Simulation summary

Ge(100) 2×1 with each dimer SH-capped on one atom and H-capped on the other, the SH-capped atoms all on the same side of the row, etch step (*Ge)2(*GeH)Ge(SH) + H2O(g) + H2O(g) → (*Ge)(*GeH)Ge(OH)(SH) + *GeH + H2O(g) (H2O breaking the Ge-Ge back bond, with a second H2O as the proton's relay), site Ge coordinated initially by S (2.26 Å) plus Ge (2.45, 2.46, 2.50 Å), 1.28 nm² surface cell; r2SCAN+rVV10; interatomic Ge-O distance in the activated complex (bond made by the reaction): 1.85 Å; interatomic O-H distance in the activated complex (bond made by the reaction): 1.03 Å; interatomic Ge-H distance in the activated complex (bond made by the reaction): 1.76 Å; O-H distance at the transition state, a bond that the reaction breaks, shorter of two: 1.29 Å; r‡(O-H), longer of two cleaved bonds: 1.49 Å; Ge-Ge interatomic distance at the saddle point, a bond the reaction breaks: 3.49 Å